Simulation summary

NiAl(110) surface carrying 4.3 adsorbed sulfur atoms per nm², with no adsorbates beforehand, 0.92 nm^2 surface supercell
functional: r2SCAN+rVV10
remark: from a provisional projection
mean S-Ni ICOHP (added S bonded to 2 Al and 2 Ni): -1.77 eV
mean S-Ni bond order ICOBI (added S bonded to 2 Al and 2 Ni): 0.28
mean S-Al ICOHP (added S bonded to 2 Al and 2 Ni): -4.06 eV
mean S-Al bond order ICOBI (added S bonded to 2 Al and 2 Ni): 0.59

bare Ni(100) following sulfur adsorption, 4.2 × 10¹⁴ cm⁻² S added, 0.96 nm^2 surface supercell
functional: r2SCAN+rVV10
remark: from a provisional projection
mean ICOHP per S-Ni bond, added S with 4 Ni neighbors: -2.43 eV
mean ICOBI per S–Ni bond, added S with 4 Ni neighbours: 0.37